First-principles data

AuIr2Y3Mg3, film, in (10-10) orientation,, thickness ≈ 13 Å, indices referred to the ordered cell, La substituted for the outermost Y
functional: HSE06
work function: 2.4 eV

L12 Ni3Ge, (111) facet, film 6.1 angstroms in thickness
functional: r²SCAN
work function: 4.9 eV

Sn2InNi2, film, in (100) orientation,, ~9 Å slab cut parallel to {100} of the tetragonal parent structure, with Bi occupying the outermost Sn sites
functional: WC
work function: 3.9 eV

1T-TaTe2 (space group P-3m1), 2D form, thickness of 2 layers
functional: LDA
work function: 4.7 eV

NbTiHf2N4 (space group R3m), (11-20) facet, film 6.2 angstroms in thickness
functional: r²SCAN
work function: 3.3 eV

TiHf2Se6, Sb on the Ti site (Sb_Ti) in a sheet, 1-in-4 replacement
functional: r²SCAN
work function: 5.9 eV

SnCo2U2 (space group P4/mbm), (100) facet, film 10.8 angstroms in thickness
functional: r²SCAN
remark: doubtful
work function: 3.4 eV

PtAg, (10-11) film, about 9 Å thick ({20-21} on the underlying hexagonal axes), with Au for the outermost Ag
functional: LDA
work function: 5.3 eV

Ba3Sr2Pt (space group Immm), (100) surface, 8.8 Å film
functional: v2-sregTM
work function: 2.5 eV

Pt2YGe (space group Pnma), (110) facet, film 7.6 angstroms in thickness
functional: PBEsol
work function: 4.3 eV

Zn2Rh3Zr (space group P-3m1), (10-10) facet, film 7.5 angstroms in thickness
functional: PBEsol
work function: 4.1 eV

Au6RuHf2 (space group C2/m), (001) facet, film 18.5 angstroms in thickness
functional: r²SCAN
work function: 4.6 eV

TiZrGe (space group P-62m), (10-10) facet, film 18.3 angstroms in thickness
functional: mBEEF
work function: 3.6 eV

NaO3 (space group Imm2), (010) facet, film 8.1 angstroms in thickness
functional: PBEsol
work function: 5.4 eV

SnCuPdSc (space group F-43m), (110) facet, film 9.1 angstroms in thickness
functional: vdW-DF-cx
work function: 4.2 eV

SbSe (space group C2/m), 2D form, thickness of 3 layers
functional: LDA
work function: 4.9 eV

LaPd7As2 (space group I4/mmm), (100) surface, 6.2 Å film
functional: r²SCAN
work function: 4.1 eV

AlPd4YMg2 (space group R-3m), (11-20) facet, film 4.5 angstroms in thickness
functional: HSE06
work function: 3.5 eV

Pd2Se3 (space group R-3c), (0001) facet, film 8.2 angstroms in thickness
functional: HSE06
work function: 5.4 eV

Ta3GeSi5 (space group C2), (001) surface, 13.2 Å film
functional: r²SCAN
work function: 4.4 eV

Pt5Mo (space group Cmmm), (010) facet, film 17.7 angstroms in thickness
functional: mBEEF
work function: 5.4 eV

MgPtIn, (110) film, about 11 Å thick, with Pb for the outermost In
functional: r²SCAN
work function: 4.1 eV

TiZr2N2 (space group C2/m), (001) facet, film 11.3 angstroms in thickness
functional: HSE06
work function: 3.0 eV

ScCr6Ge6 (space group P6/mmm), (10-11) surface, 11.5 Å film
functional: HISS
remark: doubtful: the cells may be in different spin or electronic states, so their differences needn't come from the stated change
work function: 4.5 eV

Zn3Sr (space group Pmmn), (100) facet, film 8.6 angstroms in thickness
functional: OFR2
work function: 3.3 eV

ScMnPt2 (space group I4/mmm), (100) surface, 4.1 Å film
functional: PBEsol
work function: 4.1 eV

RuB (space group P63/mmc), (10-10) facet, film 12.3 angstroms in thickness
functional: r2SCAN+SOC
work function: 5.1 eV

YZn2Ge2 (space group Cmcm), (001) surface, 4.0 Å film
functional: r²SCAN
remark: doubtful
work function: 4.4 eV

Pd6Ba2SiAs (space group R-3m), (11-20) facet, film 10.0 angstroms in thickness
functional: r2SCAN+SOC
work function: 3.8 eV

GaPdRuHf (space group I-4m2), (100) facet, film 10.5 angstroms in thickness
functional: HSEsol
work function: 4.2 eV

NiPd3, film, in (0001) orientation,, ~9 Å thick
functional: SOGGA
work function: 5.2 eV

Pt2B, film, in (10-11) orientation,, about 10 Å thick, with palladium in place of the outermost platinum
functional: PBEsol
work function: 5.1 eV